INT1 for aqueous H2O2-mediated Hf–O cleavage in HfF3–OHf(OH)3 (HfO2 cluster model), with the O–O bond of H2O2 unbroken, 3 further explicit waters, etchant at 1 mol/L, a path on which the metal first binds the new group; at this point: with the bond whole and a new group other than water on the metal; ωB97M-V/SMD//B3LYP-D4; Wiberg bond order (WBO) of the hafnium–oxygen bond to the leaving group: 0.49; IAO partial charge of the central Hf: 1.86 e; IAO partial charge of the leaving oxygen atom: -0.82 e
second transition state for Hf–O bond breaking in HfO2 wet etching by aqueous HF with H3O⁺ (cluster model HfF3-OHf(OH)3), 3 further explicit waters, etchant at 1 mol/L, its parts already together, a path on which the metal first binds the new group; at this point: Hf-O breaks; ωB97M-V/SMD//B3LYP-D4; Wiberg bond order (WBO) of the hafnium–oxygen bond to the leaving group: 0.12; IAO partial charge of the central Hf: 1.90 e; IAO partial charge of the leaving oxygen atom: -0.81 e
transition state in the aqueous cleavage of the Hf-O bond of Hf(OSiH3)2(OH)-OSiH3 (a cluster model of a silicate of Hf) by OH⁻, 3 further explicit waters, etchant at 1 mol/L, hydrolysis; at this point: Hf-O breaks; ωB97M-V/SMD//B3LYP-D4; Wiberg bond order (WBO) of the hafnium–oxygen bond to the leaving group: 0.04; IAO partial charge of the central Hf: 1.73 e; IAO partial charge of the leaving oxygen atom: -0.89 e
INT1 for aqueous H2O2-mediated Hf–O cleavage in Hf(OH)F2–OHf(OH)3 (HfO2 cluster model), with the O–O bond of H2O2 unbroken, 3 further explicit waters, etchant at 1 mol/L, a path on which the metal first binds the new group; at this point: with the bond whole and a new group other than water on the metal; ωB97M-V/SMD//B3LYP-D4; Wiberg bond order (WBO) of the hafnium–oxygen bond to the leaving group: 0.48; IAO partial charge of the central Hf: 1.82 e; IAO partial charge of the leaving oxygen atom: -0.82 e
the second intermediate in the aqueous cleavage of the Hf-O bond of Hf(OSiH3)2(OH)-OSiH3 (a cluster model of a silicate of Hf) by HF with H3O⁺, 3 further explicit waters, etchant at 1 mol/L, its parts already together, a path on which the metal first binds the new group; at this point: with the bond whole and a new group other than water on the metal; ωB97M-V/SMD//B3LYP-D4; Wiberg bond order (WBO) of the hafnium–oxygen bond to the leaving group: 0.36; IAO partial charge of the central Hf: 1.79 e; IAO partial charge of the leaving oxygen atom: -0.84 e; Hf-F Wiberg bond order (new bond): 0.72
first transition state in the aqueous cleavage of the Hf-O bond of Hf(OH)3-OZr(OH)3 (a cluster model of doped or mixed HfO2) by H3PO4, 3 further explicit waters, etchant at 1 mol/L, a path on which the metal first binds the new group; at this point: Hf-O forms; ωB97M-V/SMD//B3LYP-D4; Wiberg bond order (WBO) of the hafnium–oxygen bond to the leaving group: 0.53